Ti$_{8}$C$_{2}$N$_{3}$ in C2/m by r²SCAN → volume 12 Å^3/atom
scandium(III) sulfide (Sc$_{2}$S$_{3}$) in Fddd by G0W0@r²SCAN → minimum over k of E$_{c}$(k) − E$_{v}$(k) in r2SCAN-based G0W0 2.53 eV, r2SCAN-based G0W0 direct–fundamental gap difference 0.03 eV; vs observed: band gap = 2.8 eV